{"compound": "ZrRhAs", "space_group": "No. 157", "system": "neutral interstitial H atom, 27-site supercell", "method": "r²SCAN", "near-Fermi-level density of states (DOS, window half-width ≈ 0.4 eV) [states/eV per atom]": 0.453}
{"compound": "Ni8Ga2Sb", "space_group": "No. 12", "system": "(001) surface, 10.9 Å thick film", "method": "GGA-PBEsol", "electron work function [eV]": 4.64}
{"compound": "HfZr2Zn3", "space_group": "No. 123", "system": "(110) surface, 11.6 Å thick film", "method": "GGA-PBEsol", "electron work function [eV]": 4.22}
{"compound": "Ta2Ru", "space_group": "No. 63", "system": "neutral Ta vacancy defect (next to 4 Ru and 10 Ta), 36-site supercell", "method": "r²SCAN", "average displacement of first-nearest-neighbor atoms away from the defect site [Å]": -0.034, "maximum atomic displacement in the host lattice [Å]": 0.090}
{"compound": "ZrTi2MoN2", "space_group": "No. 10", "system": "B on the N site (next to 4 Ti and 2 Zr), substitution level 1/8", "method": "GGA-PBEsol", "near-Fermi-level density of states (DOS, window half-width ≈ 0.4 eV) [states/eV per atom]": 0.617}
{"compound": "RhPt4", "space_group": "No. 87", "method": "MACE-MPA-0 (machine-learned potential)", "volume [A^3/atom]": 15.4}
{"compound": "Ge2O3", "system": "sheet", "method": "HSEsol", "calculated widest gap in the density of states around EF [eV]": 4.982, "calculated HOMO-LUMO energy gap ΔEHL [eV]": 4.982}
{"compound": "Pb3HfZr2O9", "space_group": "No. 156", "method": "DSH", "calculated widest gap in the density of states around EF [eV]": 4.705, "calculated HOMO-LUMO energy gap ΔEHL [eV]": 4.705}
{"compound": "NbW", "space_group": "P4/nmm", "method": "GGA-PBEsol", "volume [A^3/atom]": 16.5}
{"compound": "Ag2Sn", "system": "(100) film, about 7 Å thick, with In for the outermost Sn", "method": "HISS", "calculated Eg [eV]": 0.00}
{"compound": "Sc3NiC4", "space_group": "No. 71", "system": "(100) surface, 5.1 Å thick film", "method": "GGA-PBEsol", "surface formation energy [J m⁻²]": 2.39}
{"compound": "Hf2TiSe6", "space_group": "No. 162", "system": "freestanding sheet, 2-layer", "method": "rVV10", "cleaving energy [J m⁻²]": 0.42}